Simulation summary

hydroxylated m-ZrO2(-111) (2.3 terminal OH, 2.3 bridging OH and 2.3 H2O per nm²), reaction O-H* + ZrCp(NMe2)3 → O-Zr(C5H5)(NMe2)2* + HNMe2 (first ligand exchange), 1.33 nm² cell; HSE06-D3(BJ)//r²SCAN+rVV10 (remark: r2SCAN+rVV10 missed its lab check on barriers; a lower path may exist); activation barrier (from the adsorbed state) 0.20 eV; transition-state energy (relative to the separated reactants) -1.05 eV; reverse barrier (from the adsorbed products) 0.41 eV
amorphous SiO2 bearing 1.4 free OH groups per nm², ligand transfer O* + BF3 → O-BF2* + F*, which hands F to a top Si atom (originally bonded to 4 O), 1.45 nm² cell; rev-vdW-DF2//r²SCAN+rVV10 (remark: not checked against measurements; one patch of a glass that a learned potential made; the site is in a strained three-membered ring; the surface is metastable, as it has a lower form); activation barrier (from the adsorbed state) 0.32 eV; transition-state energy (relative to the separated reactants) -0.07 eV; reverse barrier 1.57 eV; overall barrier (largest rise from any state to a later one) 0.32 eV
unpassivated, adsorbate-free Ge(001) surface, 2×1, reaction Pb (adatom) + Ge (top layer) → Pb (top layer) + Ge (adatom) (an adatom's exchange into the top layer), 2.56 nm² cell; r²SCAN+rVV10 (remark: not checked against measurements); activation barrier 1.18 eV; reverse barrier 0.95 eV
hydroxylated α-Al2O3(1-102), with 4.1 terminal OH and 4.1 bridging OH per nm², etch step *Al + *OH + HF(g) + HF(g) → *Al-F + HF(g) + H2O(g) (HF turning OH into H2O, with a second HF as the proton's relay), 1.22 nm² cell; RPBE//r²SCAN+rVV10 (remark: not checked against measurements; a higher saddle may lie on the way; a lower path may exist; the saddle covers only a later part of the step); activation barrier (from the start of the path) 0.48 eV; transition-state energy (relative to the separated reactants) -1.18 eV; overall barrier (largest rise from any state to a later one, desorption included) 1.46 eV
dimerized Si(100)-(2×1) with one terminal Si-Br bond per dimer atom, etch step (*Si)2(*SiBr)SiBr + H2O(g) → (*Si)2(*SiBr)Si(OH) + HBr(g) (H2O replacing Br), 1.18 nm² cell; r²SCAN+rVV10 (remark: this method missed its lab check on barriers; a higher saddle may lie on the way; the saddle covers only a later part of the step; the saddle may be that of another motion); activation barrier (from the adsorbed state) 0.81 eV; transition-state energy (relative to the separated reactants) 0.50 eV; overall barrier (largest rise from any state to a later one, desorption included) 0.81 eV
amorphous GeO2, reaction Ge-O + CH3OH → Ge-OCH3 + H-O of one molecule with one Ge-O bond, at one 1.77 Å bond picked for a low transition state, with the attacked Ge bonded to 4 O, and the leaving O to 2 Ge at an angle of 124° to the bond; rev-vdW-DF2 on r²SCAN+rVV10 geometries (remark: barely checked against measurements; a learned potential made the glass; other bonds change too; probably about 0.2 eV too low, to judge by coupled cluster on molecules; includes the molecule's move from another atom, where it may react more easily); activation barrier (from the molecule's lowest state beside the bond) 0.73 eV
clean Ni(111), etch step XeF2(g) → F (on 3 Ni) + XeF (on 2 Ni) (XeF2 breaking its Xe-F bond), 0.83 nm² cell; r²SCAN+rVV10 (remark: not checked against measurements; no saddle was found); activation barrier (from the start of the path) 0.00 eV
amorphous phase of InGaZnO4, reaction Ga-O + NH3 → Ga-NH2 + H-O of one molecule with one Ga-O bond, at one 1.91 Å bond picked for a low transition state, with the attacked Ga bonded to 5 O, and the leaving O to 2 Ga and 1 In at angles of 104° and 105° to the bond; rev-vdW-DF2 on r²SCAN+rVV10 geometries (remark: barely checked against measurements; a learned potential made the glass; other bonds change too; probably about 0.2 eV too low, to judge by coupled cluster on molecules; the search is unsure in glasses with a metal; includes the molecule's move from another atom, where it may react more easily); activation barrier (from the molecule's lowest state beside the bond) 1.03 eV